DFT results

compound  space group  system  method  result
tetragonal Rb₂CsNbO₄ (rubidium cesium niobium oxide)  #121  -  HSE06  average volume per atom 25.3 A^3/atom
monoclinic C₂H₈MgN₂O₄S₂  #14  at 4 GPa  HSE06+D3  calculated band-gap energy 5.34 eV
trigonal ordered Cs₁.₅Rb₀.₅KSb  #156  -  r2SCAN  average volume per atom 50.2 A^3/atom
tetragonal MoCo₃Si₂ (molybdenum cobalt silicide)  #123  fixed MoRu₃Si₂ cell  SevenNet-l3i5 (machine-learned potential)  bulk modulus 62 GPa
orthorhombic HfRhP (hafnium rhodium phosphide)  #62  (001) biaxial strain, ε = +3%  SevenNet-0 (machine-learned potential)  average volume per atom 15.6 A^3/atom
Na2HCl  P4/mmm  -  MS0  median energy of optical transitions 8.478 eV
monoclinic intermetallic Ta₂V₄FeIr  #6  -0.5% uniaxial deformation along [010]  PET-OMat-S (machine-learned potential)  E_strained − E_unstrained 0.376 meV/atom; stress along the uniaxial loading direction (positive for tension) -1.650 GPa
Zr4HfTaMo2C8  C2/m  +2% biaxial strain in the (001) plane  PBEsol  electronic density of states near the Fermi level (within about 0.4 eV) 0.351 states/eV per atom; E_strained − E_unstrained 15.49 meV/atom; average in-plane stress (tensile positive) 10.48 GPa